Formula & System & Method & Remark & one third of the trace of the optical dielectric tensor \\
\hline
monoclinic (P21/c) HfO2 with Al on 12.5% of the cation sites, Ti on 6.25% of the cation sites and compensating vacancies on 3.12% of the O sites & stress-free, one quasi-random Hf26Al4Ti2O62 cell & DFT-PBEsol & not checked against measurements & 4.86 \\